Simulation summary

formula	symmetry	case	functional	remark	result
LiRhSe2	P-3m1	pressure: 4 GPa	PBEsol+DMFT	-	largest long-lived d-shell local moment in the paramagnetic state 0.033 μB; maximum instantaneous local moment of a d shell 1.162 μB
Ca8CdGaZn6	Cmmm	-	PBEsol	-	ΔEf -0.25 eV per atom
Ga5PdRu4	P4/mmm	-	HSE06	-	calculated E_gap 0.00 eV
CdHgZn2Te4	Amm2	Cm order with 46% unlike pairs	MACE-MPA-0+D3(BJ) (machine-learned potential)	-	modulus of rigidity (Hill average) 15.01 GPa; VRH-averaged elastic modulus E 40.58 GPa; frequency of the highest optical mode at Γ in the computed cell 174.6 1/cm; energy relative to the Pm ordering with 46% unlike pairs 6.474 meV atom⁻¹; Poisson's ratio (Voigt–Reuss–Hill average) 0.352; longitudinal sound speed in the polycrystalline material 3.246 km s⁻¹
monoclinic benzene (C6H6)	P2_1/c	-	HSE06+D3	-	calculated Eg (direct) 5.465 eV
ordered AlAs0.25Sb0.75	Pc	-	AM05	doubtful: it includes the strain energy of another functional's geometry	ΔEf -0.16 eV per atom
CoLaPSi	P4/nmm	lattice fixed to that of LaIrSiP	r2SCAN	-	elastic stiffness constant C13 32.26 GPa; elastic stiffness constant C33 70.24 GPa; elastic stiffness constant C44 33.24 GPa; maximum site-projected spin moment 0.688 μB; Poisson's ratio (Voigt–Reuss–Hill average) 0.216; longitudinal sound speed in the polycrystalline material 4.818 km s⁻¹
Cd2Fe3In	P4/mmm	-	HSE06	-	density of states within about 0.2 eV of the Fermi energy 0.244 states/eV per atom; spin polarization near the Fermi level -13.40 %; maximum site-projected spin moment 3.238 μB
Mo2Ir3Co3	Pm	-	AM05	-	net spin moment 0.08 μ_B/atom
Ca4Ir2N4PtRu	Fmmm	-	PBEsol	-	volume per atom 15.9 Å³ per atom
AlBiS	Cmc2_1	ε_biax = -2% in the (001) plane	SOGGA	-	density of states within about 0.2 eV of the Fermi energy 0.125 states/eV per atom; ⟨σ∥⟩ (tension positive) -2.080 GPa
Bi2ClO4Tm	P4/mmm	-	HISS	-	net spin moment 0.25 μ_B/atom
BeMgP4Si2	I-4	-	MS0	-	calculated E_gap 1.89 eV
Ag2AlTi	Fm-3m	lattice fixed to that of TiCu2Al	r2SCAN	-	average nearest-neighbor distance 2.590 Å; Ag-site bond length averaged over the 8 nearest neighbours 2.590 Å
GeP2Pb	I-42d	lattice fixed to that of CdGeP2	r2SCAN-L	-	density of states within about 0.2 eV of the Fermi energy 0.240 states/eV per atom
Cd2InLiSe4	I-42m	ε_biax = -3% in the (001) plane	HSE06	-	calculated E_gap 2.03 eV